- WS3 (Pm-3m), V substituting for W, 1 in 8: DFT-PBEsol (remark: doubtful) energy of substitution -0.2 eV
- CoCuNi₄ (#8): DFT-PBEsol (remark: doubtful: it includes the strain energy of another functional's geometry) formation energy from the elements 0.1 eV/atom
- CTi (#194): DFT-PBEsol density of states N(E) averaged over approximately E_F ± 0.4 eV 0.135 states/eV per atom
- Co₂Si₂Zr (#139), neutral Zr(Co), 25-atom simulation cell: DFT-PBEsol average outward breathing displacement of the defect's nearest neighbours 0.243 angstrom, displacement d_max of the most displaced host atom 0.246 angstrom